r2SCAN meta-GGA predicts that MgIrAl5 in P4/mmm has a magnitude of e²qQ/h at the Ir site of 292 MHz and a highest NQR transition frequency for Ir of 146 MHz. r2SCAN meta-GGA predicts that BaRuIrP2 in I-4m2, #119 has a magnitude of e²qQ/h at the Ru site of 22.4 MHz, a highest NQR transition frequency for Ru of 6.73 MHz, a Vzz(Ir) of 15.7 ×10²¹ V/m², a quadrupole asymmetry parameter for iridium of 0.00, a magnitude of e²qQ/h at the Ir site of 310 MHz and a highest NQR transition frequency for Ir of 155 MHz. r2SCAN meta-GGA predicts that Y2RhIr3 in R-3m has a magnitude of e²qQ/h at the Ir site of 407 MHz and a highest NQR transition frequency for Ir of 204 MHz. r2SCAN meta-GGA gives BaAu2O2 in I41/amd a magnitude of e²qQ/h at the Au site of 517 MHz and a highest NQR transition frequency for Au of 287 MHz. r2SCAN meta-GGA predicts that CuAuZn6 in P-1 has a magnitude of e²qQ/h at the Au site of 207 MHz and a highest NQR transition frequency for Au of 104 MHz. r2SCAN meta-GGA predicts that La6RuIrPt2 in R3, #146 has a magnitude of e²qQ/h at the Ir site of 83.6 MHz and a highest NQR transition frequency for Ir of 41.8 MHz. r2SCAN meta-GGA predicts that CaPt2AuO6 in Cmmm, #65 has a magnitude of e²qQ/h at the Au site of 411 MHz and a highest NQR transition frequency for Au of 206 MHz. r2SCAN meta-GGA gives BaAu2 in P6/mmm, #191 a magnitude of e²qQ/h at the Au site of 353 MHz and a highest NQR transition frequency for Au of 176 MHz. r2SCAN meta-GGA gives Sc2Ir3Si in R-3m, #166 a magnitude of e²qQ/h at the Ir site of 510 MHz and a highest NQR transition frequency for Ir of 294 MHz. r²SCAN+rVV10 predicts that BaAu2InS4 in I222 has a magnitude of e²qQ/h at the Au site of 378 MHz and a highest NQR transition frequency for Au of 190 MHz. r2SCAN meta-GGA gives Pt3Ag3Au in P6_3/m, #176 a magnitude of e²qQ/h at the Au site of 101 MHz and a highest NQR transition frequency for Au of 50.5 MHz. r2SCAN meta-GGA predicts that LaAuGe3 in Cmcm, #63 has a magnitude of e²qQ/h at the Au site of 93.7 MHz and a highest NQR transition frequency for Au of 46.8 MHz. r2SCAN meta-GGA predicts that Th2AuSi3 in P-6m2, #187 has a magnitude of e²qQ/h at the Au site of 389 MHz and a highest NQR transition frequency for Au of 195 MHz. r2SCAN meta-GGA gives NiRuRhIr in R3m a magnitude of e²qQ/h at the Ir site of 80.5 MHz and a highest NQR transition frequency for Ir of 40.2 MHz. r2SCAN meta-GGA gives Ti2IrPdAl2 in P-6m2, #187 a magnitude of e²qQ/h at the Ir site of 462 MHz and a highest NQR transition frequency for Ir of 231 MHz. r2SCAN meta-GGA predicts that Ca4Ir6O19 in I23, #197 has a magnitude of e²qQ/h at the Ir site of 239 MHz and a highest NQR transition frequency for Ir of 120 MHz.